[DFT-r2SCAN] tetragonal Cs2TlNiBr3Cl3 in No. 139: maximum on-site magnetic moment = 1.50 μ_B, magnetization = 0.00 T, energy of the lowest non-ferromagnetic order relative to the ferromagnetic state = -87 meV per magnetic atom
[r2SCAN+rVV10] La3RhS6 in Pmc21, no spin: formation energy per atom = -2.05 eV/atom
[r2SCAN+rVV10] hexagonal YCu3Sb3 in No. 176: atomic volume = 19.8 A^3/atom
[DFT-r2SCAN] cubic CoIr2S4 in No. 227: theoretical density = 7.86 g/cm³, formation energy with respect to competing phases = -6 meV per atom, cohesive energy of the solid = 4.89 eV/atom
[r2SCAN+rVV10] orthorhombic BiGeRuO7 in No. 36: maximum on-site magnetic moment = 0.35 μ_B, magnetization = 0.00 T, energy of the lowest non-ferromagnetic order relative to the ferromagnetic state = -4 meV per magnetic atom
[DFT-r2SCAN] orthorhombic Ta2CoB2(103) surface in No. 71: surface energy γ = 3.52 J/m2
[r2SCAN+U] monoclinic Mg6Ni3Fe2O12 in No. 12: atomic volume = 9.6 A^3/atom
[DFT-r2SCAN] monoclinic AlClF4(100) surface in No. 14: surface energy γ = 0.31 J/m2
[PBEsol+DMFT at 600 K with a fixed double counting, paramagnetic] V2PdZn in P4/mmm, double counting: fixed, bands: pbesol, kelvin: 600: DMFT spectral gap in the paramagnetic state = 0.0 eV, m*/m_DFT from DMFT = 1.42, DMFT Sommerfeld coefficient Cel/T per formula unit = 13.0 mJ/(mol K²), max. long-lived local moment mz (DMFT, PM phase) = 0.48 μ_B, maximum root-mean-square z component of the instantaneous local moment in DMFT = 2.01 μ_B
[DFT-r2SCAN] Sc2V2SnGe in I4mm: formation energy per atom = -0.56 eV/atom
[r2SCAN+rVV10] Ga3Se4 in P-43m: calculated Eg = 0.00 eV
[r2SCAN+rVV10] monoclinic MgNb2RuSe6 in No. 6: formation energy per atom = -0.94 eV/atom